DFT results

Q: What does r²SCAN give for Sr3SnNb8O24 (space group P-1)?
A: The volume is 13.3 Å³ per atom.

Q: What does r²SCAN give for Ti4GeSi7 (space group I2_12_12_1)?
A: The volume is 14.2 Å³ per atom.

Q: What does LDA give for Hf6Pd16Si7 (space group Fm-3m)?
A: The volume is 14.7 Å³ per atom.

Q: What does r²SCAN give for Ti3Cu4Sn4 (space group I-42m)?
A: The volume is 19.4 Å³ per atom.

Q: What does r²SCAN give for NiPd2Te2 (space group P2_1/m)?
A: The volume is 18.8 Å³ per atom.

Q: What does r²SCAN give for Y10AlGe5 (space group Amm2)?
A: The volume is 25.6 Å³ per atom.

Q: What does HSE06+D3 give for Ge3Se5F2 (space group I-4)?
A: The volume is 23.5 Å³ per atom.

Task: estimate the r²SCAN+rVV10 result for Mg4Sn11Te16 (space group P4/mmm).
Answer: volume 30.7 Å³ per atom

Task: estimate the r²SCAN result for Ba3MnO5 (space group I4/mcm).
Answer: volume 17.3 Å³ per atom

Q: What does HSE06 give for AgZn2AlS4 (space group I-42m)?
A: The volume is 20.6 Å³ per atom.

Task: estimate the HSE06 result for Na15LiSi7O20(O2)2 (space group P1).
Answer: volume 13.5 Å³ per atom

Q: What does r²SCAN give for Cs2CaGeO4 (space group I-4)?
A: The volume is 20.5 Å³ per atom.